DFT results

Task: estimate the HSE06 result for the hydrogen–hafnium complex (H_i–Hf_La) in A-type lanthanum sesquioxide (charge -1, spin 1/2, about Cs symmetry, nucleus: La with 7 O at 2.39 to 2.93 Å, with the most spin, mean of 2 alike) (remark: hardly checked against measurements for such a metal; a lower, rearranged state exists; the cell is far too small for this state; the orbital term is left out, and may be large; the isotropic part lacks core polarization).
Answer: isotropic hyperfine constant a_iso of ¹³⁹La 18.5 MHz and lanthanum-139 axial hyperfine parameter b (with A∥ = a + 2b) 8.52 MHz